Calculated properties

With r2SCAN meta-GGA, we obtain for a neutral Zn-on-Ti antisite defect (ZnTi) (site 2 of 2) in hexagonal Ti₄ZnInO₂ in P6̄m2, No. 187 (supercell of 32 atoms) an avg. 1NN radial relaxation around the defect (+ outward, − inward) of 0.040 Å and a largest displacement magnitude among host-lattice atoms of 0.235 Å.
With r2SCAN meta-GGA, we obtain for the neutral Ge vacancy (VGe) (site 2 of 5) in triclinic Sn₅Ge₅Si₆ in P1, No. 1 (supercell of 32 atoms) an avg. 1NN radial relaxation around the defect (+ outward, − inward) of -0.457 Å and a largest displacement magnitude among host-lattice atoms of 1.860 Å.
With r2SCAN meta-GGA, we obtain for the neutral Te vacancy (VTe) (next to 3 Cu and 1 In) in rhombohedral copper indium telluride (CuInTe₂) in R3m, No. 160 (supercell of 28 atoms) an avg. 1NN radial relaxation around the defect (+ outward, − inward) of 0.205 Å and a largest displacement magnitude among host-lattice atoms of 1.008 Å.
Calculations on the neutral Rh vacancy (VRh) (site 2 of 2) in orthorhombic WMoRh₂ in Pmm2, No. 25 (supercell of 32 atoms) with r2SCAN meta-GGA yield an avg. 1NN radial relaxation around the defect (+ outward, − inward) of -0.024 Å and a largest displacement magnitude among host-lattice atoms of 0.049 Å.
With r2SCAN meta-GGA, we obtain for the neutral Ge vacancy (VGe) (next to 2 Ge, 3 Si and 5 W) in monoclinic W₄MoGe₅Si₅ in Cm, No. 8 (supercell of 30 atoms) an avg. 1NN radial relaxation around the defect (+ outward, − inward) of -0.056 Å and a largest displacement magnitude among host-lattice atoms of 0.205 Å.
With r2SCAN meta-GGA, we obtain for a neutral S vacancy in Hg2SSe in I-42d (32-atom cell) an avg. 1NN radial relaxation around the defect (+ outward, − inward) of -0.581 Å and a largest displacement magnitude among host-lattice atoms of 0.582 Å.
With r2SCAN meta-GGA, we obtain for the neutral Ba vacancy (VBa) (site 2 of 2) in rhombohedral Ba₄La₃YTe₈ in R3̄m, No. 166 (supercell of 32 atoms) an avg. 1NN radial relaxation around the defect (+ outward, − inward) of -0.015 Å and a largest displacement magnitude among host-lattice atoms of 0.030 Å.
Calculations on the neutral Ga vacancy (VGa) in orthorhombic La₅Pd₂Ga in Fmmm, No. 69 (supercell of 32 atoms) with r2SCAN meta-GGA yield an avg. 1NN radial relaxation around the defect (+ outward, − inward) of 0.097 Å and a largest displacement magnitude among host-lattice atoms of 0.317 Å.